Computed values

Crystal  Symmetry  System  Theory  Heat of solution of boron on the nitrogen sublattice [eV]  Heat of solution of boron on the nitrogen sublattice at the solubility limit [eV]  Volume change per B atom substituting for N [Å^3]
Hf2InN  P63/mmc  dilute B solute  r2SCAN  -2.24  -0.68  6.5
Nb3N  Pnma, #62  dilute B impurity  r2SCAN  -0.45  1.34  3.2
HfTiN2  P4/mmm, #123  dilute B impurity  r2SCAN  -0.86  0.33  3.5
Ti7TaN8  Fm-3m, #225  dilute B impurity  PBEsol  0.20  1.47  3.0
YTaN2  Pnma  dilute B solute  r2SCAN  0.08  1.46  3.8